| Compound | System | Theory | Remark | Apparent barrier (transition state vs. separated reactants) [eV] | Reaction barrier from the adsorbed state [eV] | Transition-state destabilization by the inhibitor (positive if raised), inhibited minus uninhibited surface at their respective best sites [eV] |
|---|---|---|---|---|---|---|
| amorphous SiO2 with 4.1 OH/nm² | reaction O-H* + Ru(cymene)(chd) → O-Ru(cymene)(chd·H)* (Ru(cymene)(chd) = (1,3-cyclohexadiene)(p-cymene)ruthenium) at a full inhibitor layer of (dimethylamino)trimethylsilane (bound by SiMe3(NMe2) + H* → SiC3H9* + C2H7N; 2.8 per nm²), less one molecule per cell,, supercell area of 1.45 nm² | ωB97M-V//r2SCAN+rVV10 | not checked against measurements; an unconfirmed saddle; one patch of a glass that a learned potential made; the slab has a lower form | 0.06 | 1.12 | 0.82 |